DFT results

near-interface O vacancy in Al2O3/Ge(001) (0.4 Å into the amorphous Al2O3 from interface 1, the upper (001) face of Ge against Al2O3, total charge 0, reaction: among the atoms of the O vacancy + H2, a step that breaks Ge-H, Ge-H and Al-O and forms Ge-H, Ge-H, Ge-O, O-Al, Al-O and Al-H) was studied in r2SCAN (remark: one path at one site in one model; not checked against measurements), where its relative energy of the initial state (zero: separated neutral site and H2 gas molecule) equals 0.51 eV and its energy of the final state with respect to the neutral site plus free H2 equals 0.95 eV.
a 5-layer stack of BN in Ab Bc Ca Ab Ca stacking (stacking order: bottom → top, anions: uppercase) was studied in rev-vdW-DF2 with spin-orbit coupling (remark: not checked against measurements), where its VBM energy at K with the top-side vacuum level set to zero equals -5.755 eV, its share of the VBM partial charge density in layer 1 from the bottom equals 100 %, its share of the VBM partial charge density in layer 2 from the bottom equals 0.00 %, its share of the VBM partial charge density in layer 3 from the bottom equals 0.00 %, its share of the VBM partial charge density in layer 4 from the bottom equals 0.00 % and its share of the VBM partial charge density in layer 5 from the bottom equals 0.00 %.
Within transition-state theory on rev-vdW-DF2//r2SCAN+rVV10 (no better than guessing on published processes), the initial uptake of tricarbonyl(trimethylenemethane)ruthenium with no inhibitor on bare Ru(0001) versus 4H-SiC(0001), with one OH on each top Si atom (precursor gas at 10 Pa) (remark: this method missed its lab check on sticking probabilities; first steps on ideal surfaces, not a film's selectivity; this approach missed its lab check on selectivity; uptake on Ru(0001) may be too high; uptake on hydroxylated SiC may be too high) is found to have a log₁₀ of the uptake-rate ratio of Ru(0001) to hydroxylated SiC at 150 °C of 22.6, a log₁₀ of the uptake-rate ratio of Ru(0001) to hydroxylated SiC at 250 °C of 19.0 and a log₁₀ of the uptake-rate ratio of Ru(0001) to hydroxylated SiC at 350 °C of 16.5.
Within PBEsol + Boltzmann transport, Li2AuGa (#216) (remark: the same calculation in r2SCAN missed its lab check) is found to have a carrier mean free path of the electrons at 295 K, as the ρλ product over the electron-phonon resistivity of 10.8 nm and a λ_e (current-weighted, T = 295 K) of 11.2 nm.
a free-standing (011) film of 8 cation layers cut from polar orthorhombic (Pca21) ZrO2 (polar axis c, with 3 × (O replaced by 2 F) on each face per 38 Å² cell) was studied in r2SCAN+rVV10 (remark: not checked against measurements), where its effective co-ordination number of cation layer 7, counting inwards from the face with positive bound polarisation charge equals 6.5 and its effective co-ordination number of cation layer 8, counting inwards from the face with positive bound polarisation charge equals 5.7.
Within RPBE//r2SCAN+rVV10, the etch step (*O)SiF3 + HF(g) → *OH + SiF4(g) (HF breaking the last Si-O back bond, with a neighbouring group of the surface as the proton's relay; once the site has reacted with 1 HF) on a-SiO2, surface OH number density = 4.1 per nm² (one Si at the site coordinated before the step to F at 1.56, 1.57 and 1.57 Å and O at 1.59 Å, 1.45 nm² simulation cell) (remark: not checked against measurements; a better way to the gas may need less; one patch of a glass that a learned potential made; one site of one small amorphous model; the surface is metastable, as it has a lower form) is found to have a ΔE_des of the gaseous product of -0.10 eV.
The reaction O-Hf(NEtMe)3* + H2O → O-Hf(NEtMe)2(OH)* + HNEtMe (co-reactant's ligand exchange; following O-H* + Hf(NEtMe)4 → O-Hf(NEtMe)3* + HNEtMe; the grafted Hf is bonded to one O and one OH of the surface) on hydroxylated hexagonal La2O3(0001), with 10.0 OH per nm² (1.20 nm² cell) was studied in ωB97M-V//r2SCAN+rVV10 (remark: not checked against measurements), where its pre-reaction adsorption energy, negative when bound equals -0.75 eV, its energy of reaction between isolated reactants and isolated products equals -0.60 eV, its reaction energy from separated reactants to adsorbed products, before desorption equals -1.28 eV and its energy of desorption of the gaseous product equals 0.68 eV.
Within a mean-field microkinetic model on optB88-vdW//rev-vdW-DF2 (worse than guessing on published processes), thermal atomic layer deposition of RhSi from RhCl3 and then SiH3N(CH3)2 on the silicon-terminated RhSi(011) surface (MnP structure, b < a < c) (doses: 10 Pa for 2 s then 100 Pa for 10 s, with 5 s purges) (remark: this model missed its lab check; growth from the precursor alone may be false; some by-products' volatility is assumed; saturation is unsure, as dense layers rebuild the surface; a dose's limit may be the assumed depth at some temperatures) is found to have an ALD window start temperature (temperature scan 50 to 400 °C) of 50 °C and a high-temperature end of the ALD window for a scan from 50 to 400 °C of 150 °C.
Within PBEsol on rescaled r2SCAN geometries, O trapped at a vacancy in Pd (Fm-3m) (O next to 3 Pd, including the vacancy's formation, O taken from O2 gas) (remark: not checked against measurements; run without spin, though r2SCAN would give the crystal moments) is found to have an E_sol (no ZPE) of 1.20 eV and a dissolution energy with r2SCAN zero-point correction of 1.23 eV.
Within ωB97M-V//ωB97X-D3(BJ), the gas-phase dissociative ionization e⁻ + AlH(OtBu) → Al(OtBu) + H⁺ + 2 e⁻ (remark: not checked against measurements) is found to have a thermochemical reaction threshold ΔE(0 K) of 14.73 eV.
Within r2SCAN+rVV10, one iridium atom on an unsupported 1T-phase TiS2 monolayer with one sulfur vacancy on the upper side (relaxed adsorption geometry, approach from above) (remark: this method missed its lab check) is found to have a z coordinate relative to the sheet's mid-plane of 1.57 angstrom.
a freestanding nanosheet of polar Pmn2_1-phase HfO2 with (011) faces and 5 cation layers (indexed to lattice parameters 3.4, 5.1 and 3.8 Å, clean slab, sides designated by its bulk-truncated polarization) was studied in r2SCAN on r2SCAN+rVV10 geometries (remark: not checked against measurements; the film left that phase as it relaxed, and what it became depends on the search), where its surface excess energy per unit area relative to the parent crystal, averaged over both sides equals 0.916 J m-2, its energy measured from that of the bulk P21/c monoclinic structure equals 373.3 meV per cation and its E_vac(P+ face) − E_vac(P− face) equals 0.00 eV.
A Mo atom (bonded to 10 Mo at 2.58 to 3.21 Å and 2 Hf at 3.18 to 3.65 Å; 2.0 Å from the defect's centre; in the electrode's outer plane) at an O vacancy (1.9 Å into the monoclinic HfO2(010) from the electrode's outer plane) in a stack of monoclinic HfO2(010) sandwiched between Mo(110) electrodes with 5.6 additional O atoms/nm² was studied in r2SCAN ΔSCF (remark: atoms' shifts narrowly missed their lab check; one small model of the interface), where its XPS binding energy of Mo 3d5/2 with respect to the Fermi level, calibrated to a single experimental line equals 227.72 eV and its Mo 3d XPS chemical shift from the mean line of the electrode interior in the defect-free stack equals -0.42 eV.
Within r2SCAN, a complex of interstitial hydrogen and a hafnium vacancy defect (H_i–Vac_Hf) in HfSiO4 (#141) (in the q = -3 charge state) (remark: such values missed their lab check) is found to have an initial-state O 1s BE shift vs. pristine bulk (one atom, 1.5 Å from defect center) of 0.27 eV, an initial-state O 1s BE shift vs. pristine bulk (one atom, 2.2 Å from defect center) of -2.08 eV, an initial-state O 1s BE shift vs. pristine bulk (one atom, 2.3 Å from defect center) of -1.77 eV, an initial-state O 1s ΔBE referenced to the defect-free host (1 atom, distance to defect center 2.4 Å, algebraic minimum over 2 nonequivalent sites at that distance) of -2.15 eV, an O 1s BE shift vs. defect-free bulk in the initial-state approximation (single atom 2.4 Å from the defect centre, higher-valued of 2 environments at this distance) of -1.86 eV and an initial-state O 1s BE shift vs. pristine bulk (one atom, 2.5 Å from defect center) of -1.76 eV.
the gas-phase oxidative addition Pt(CH3)2(cod) + NH3 → PtH(CH3)2(NH2)(cod) (cod: 1,5-cyclooctadiene) was studied in ωB97X-D3(BJ) (remark: the path may end in a higher isomer of the product), where its q_Hirshfeld(Pt) in the product equals 0.50 e.
Within HSE06 on r2SCAN geometries, a Zn atom (bonded to 4 O; 3.96 Å from the defect) at an O vacancy (charge +2; the missing O was bonded to 1 In, 1 Ga and 2 Zn; nearest metals Zn at 1.8 Å, Zn at 1.8 Å, Ga at 2.7 Å, In at 3.0 Å and Zn at 3.0 Å) in a-InGaZnO4 model prepared by cooling at 3 K/ps (remark: such values missed their lab check; a learned potential made the glass; includes a lasting rearrangement of the glass) is found to have a C_Q(⁶⁷Zn) of 22.9 MHz.
Within rev-vdW-DF2//PBE0-D3(BJ), the gas-phase reaction PhEt → cyclo[C(CHCH3)CHCHCHCHCH] + H (PhEt: ethylbenzene) (remark: not checked against measurements) is found to have a ΔH_298K of reaction of 354.6 kJ/mol.
Zr2Ni3Si4 (#64) (geometry optimized at the r²SCAN level, axis convention a < c < b) was studied in HSE06, where its resistivity–mean free path product for transport along a, constant-λ approximation equals 15.0 ×10⁻¹⁶ Ω m², its ρλ along the b axis at constant λ equals 39.5 ×10⁻¹⁶ Ω m², its resistivity–mean free path product for transport along c, constant-λ approximation equals 18.5 ×10⁻¹⁶ Ω m² and its ρ×λ figure of merit (constant mean free path, from the isotropic average of the conductivity tensor) equals 20.5 ×10⁻¹⁶ Ω m².
An O atom (neighbours Zn at 1.96 Å (which has 4 O), Zn at 1.98 Å (4 O), In at 2.16 Å (5 O), In at 2.28 Å (6 O)) in amorphous In-Ga-Zn oxide (In:Ga:Zn = 5:1:3) (defect-free, quenched sample 3, 1 eV broadening, energy scale calibrated to ZnO's measured peak) was studied in r2SCAN with a full core hole (remark: such values missed their lab check; a learned potential made the glass), where its O K-edge onset energy (σ = 0.25 Mb) equals 532.02 eV, its centre of gravity of the oxygen K-edge X-ray absorption spectrum over 528–548 eV equals 538.29 eV, its O K-edge XAS peak position (1st of 2 peaks) equals 533.9 eV and its absorption peak position E_peak at the O K edge (peak 2 of 2) equals 537.4 eV.
Gd-doped wurtzite AlN with Gd on 33.3% of cation sites ((0001) monodomain film, in-plane biaxial strain -2%, a single quasi-random Al32Gd16N48 configuration) was studied in LDA (remark: the same calculation in r2SCAN+rVV10 missed its lab check), where its effective piezoelectric coefficient d33,f of a clamped film along the film normal equals 5.53 pm/V.
Within PBEsol, tetragonal (P42/nmc) HfO2 with Ca on 6.25% of the cation sites and compensating vacancies on 3.12% of the O sites (clamped to the polar phase's (001) plane at +2% biaxial strain, in its own lowest orientation, one quasi-random Hf30Ca2O62 cell) (remark: not checked against measurements; the tetragonal cell is distorted, and is tetragonal only on average) is found to have a ⟨ε_∞⟩ of 4.96.
A complex of a zirconium vacancy defect and an oxygen vacancy defect (Vac_Zr–Vac_O) in ZrSiO4 (#141) (charge -2, atom: Zr with 7 O at 1.98 to 2.44 Å, 2.3 Å from the defect) was studied in r2SCAN, where its Zr Bader charge q (ground state) equals 2.73 e and its Bader charge difference Δq of Zr (defective minus pristine crystal) equals -0.02 e.
Within LAK on r2SCAN geometries, an O atom (bonded to 3 Ga; 3.52 Å from the defect) at interstitial H (charge -1; as H on metal; nearest metals Ga at 1.5 Å, Ga at 2.7 Å, Ga at 2.9 Å, Ga at 3.1 Å and Ga at 3.4 Å) in amorphous form of Ga2O3 (remark: such values missed their lab check; a learned potential made the glass; usually not the lowest form at this charge) is found to have a ¹⁷O quadrupole coupling constant (C_Q) of 4.72 MHz.
Within PBE0-D3(BJ)/SMD//B3LYP-D4, Ge(OH)3-Cl + H3O⁺(aq) (acid hydrolysis, Ge–Cl cleavage) (3 extra explicit H2O, [etchant] = 1 M, associative pathway) (remark: this method missed its lab check; the change with temperature is unreliable; probably too high, as the hydronium must stay beside the bond) is found to have a log₁₀(k_TST/s⁻¹) per bond (80 °C, [etchant] = 1 M) of -0.3 and a log₁₀(k_TST/s⁻¹) per bond (160 °C, [etchant] = 1 M) of 0.0.
an unsupported (100) thin film of fluorite-structured CeO2 (Fm-3m) with 6 cation layers (without adsorbed species) was studied in LDA on r2SCAN+rVV10 geometries (remark: not checked against measurements), where its E_surf (mean of both faces) equals 1.9 J m-2, its energy relative to the bulk cubic (fluorite, Fm-3m) phase equals 586.0 meV per cation and its magnitude of the vacuum-level offset between the two faces equals 0.00 eV.
acac* → CH3C(O)CC(CH3)O* + H* on Al/Rh-terminated RhAl(110) (acac: acetylacetonate) was studied in harmonic transition-state theory on rev-vdW-DF2 (remark: this method missed its lab check on barriers), where its log10(k_f/s⁻¹) at 200 °C equals 10.0, its log10(k_f/s⁻¹) at 300 °C equals 10.7, its log10(k_f/s⁻¹) at 400 °C equals 11.2 and its 300 °C reverse rate constant per site at unit coverages, log10(k/s⁻¹) equals 7.2.
amorphous Si2N2O with one added Mo atom (charge state 0, ground-state site in each structural model, averaged over models) was studied in PBEsol on r2SCAN geometries (remark: not checked against measurements; a learned potential made the glass; the guest binds to a flaw of the glass in some cells; the glass settled further in some cells; this method may prefer other sites), where its insertion energy relative to bulk Mo equals 3.15 eV and its insertion energy relative to an isolated Mo atom equals -3.97 eV.
The reaction Hf(NMe2)4 → C8H23HfN4* + H* (by C-H scission; Hf(NMe2)4 = tetrakis(dimethylamido)hafnium) at a full inhibitor layer of (dimethylamino)trimethylsilane (bound by SiMe3(NMe2) → SiC5H14N* + ½ H2; 2.0 per nm²) on bare Co(0001) (1.47 nm² cell) was studied in optB88-vdW//r2SCAN+rVV10 (remark: not checked against measurements; the inhibitors move aside, over an unknown barrier), where its reaction energy from the separated reactants to the adsorbed products equals -0.43 eV.
Within r2SCAN, a complex of interstitial hydrogen and an aluminum vacancy defect (H_i–Vac_Al) in α-Al2O3 (charge -2, C1 symmetry, local vibrational mode: the highest of 3, mainly a stretch of O-H) is found to have a harmonic vibrational frequency of 3380 cm-1, an ω_harm (defect H → D) of 2462 cm-1 and a ¹⁸O-labelled mode wavenumber in the harmonic approximation (label replacing one ¹⁶O at 0.99 Å from the H of the defect) of 3369 cm-1.
TlCu4S3 (P4/mmm) (r2SCAN structure) was studied in r2SCAN + Boltzmann transport with a constant relaxation time (remark: this method missed its lab check on Hall coefficients for a constant mean free path; so anisotropic that a polycrystal's value can lie far from the mean), where its ordinary R_H (B ∥ a, B → 0, 295 K) equals 1.93 ×10⁻¹⁰ m³/C, its weak-field ordinary Hall constant at 295 K for a c-axis field (positive if hole-like) equals 4.58 ×10⁻¹⁰ m³/C and its directionally averaged low-field Hall coefficient R_0 at T = 295 K equals 2.81 ×10⁻¹⁰ m³/C.
Within HISS, a Ga dangling bond (backed by three N) with added OH near the interface of SiO2 on the polar faces of GaN (0.7 Å inside GaN from interface 1, SiO2/GaN on the (0001) Ga face) (remark: one site in one model; the site was built around H, so may be tight; a lower structure may be missing; the passivant also bonds to other atoms; not checked against measurements) is found to have an E_b (positive if bound) relative to an isolated OH radical at fixed charge 0 of 4.66 eV and a binding energy (positive if bound) relative to a free OH radical (Fermi level at the CBM of GaN) of 4.66 eV.
Within r2SCAN+rVV10//rev-vdW-DF2, the Si-terminated C49-TiSi2(021) slab (cell edges a < c < b) with adsorbed NO (remark: the same calculation in rev-vdW-DF2 missed its lab check; the surface itself rearranges) is found to have a chemisorption or physisorption energy (negative if bound) of -2.70 eV and a ΔE_f (vs. NH3(g), H2O(g), H2(g)) of 1.76 eV.